CdPbAs8 [P-1] by r2SCAN+rVV10 → crystal density 5.86 g/cm3, formation energy with respect to competing phases 45 meV atom⁻¹, cohesive energy Ec 2.90 eV atom⁻¹, total DOS at the Fermi energy 0.05 per eV per atom
Tc5Au9Tl26 [P21/m], no spin by DFT (r2SCAN) → crystal density 12.15 g/cm3, cohesive energy Ec 2.89 eV atom⁻¹, total DOS at the Fermi energy 0.493 per eV per atom
CoPt2IrTe6 [Pmn21] by r2SCAN+rVV10 → ΔHf -0.29 eV atom⁻¹
SrZnNiO3 [Pmc21] by r2SCAN+U → crystal density 5.91 g/cm3, formation energy with respect to competing phases 49 meV atom⁻¹